First-principles data

Calculations on a neutral Bi atom on P's site in clean InP (110) (1.47 nm² cell) with HSE06-D3(BJ)//r²SCAN+rVV10 (remark: r2SCAN+rVV10 missed its lab check) yield an energy change on moving the atom from the sixth layer to the top layer of -1.01 eV, a segregation energy, 6th atomic layer → 2nd atomic layer (negative = favourable) of -0.11 eV, an E_seg(6→3), negative = favourable of -0.16 eV and a segregation energy from the sixth to the fourth atomic layer, negative if favourable of -0.03 eV.

With RPBE//r²SCAN+rVV10, we obtain for a neutral C atom on Sb's site in clean GaSb (110) (1.58 nm² cell) (remark: r2SCAN+rVV10 missed its lab check) an energy change on moving the atom from the sixth layer to the top layer of 0.34 eV, a segregation energy, 6th atomic layer → 2nd atomic layer (negative = favourable) of -0.22 eV, an E_seg(6→3), negative = favourable of 0.13 eV and a segregation energy from the sixth to the fourth atomic layer, negative if favourable of -0.05 eV.